First-principles data

Formula, Space group, System, Functional, Result
orthorhombic Cd2HgSTe2, "Imm2, orthorhombic", uniaxial strain ∥ [001]: +1.6%, WC, theoretical band-gap energy 0.00 eV
hexagonal InScO3, "P6_3/mmc, hexagonal", -, DFT-PBEsol, ε(0) 16.2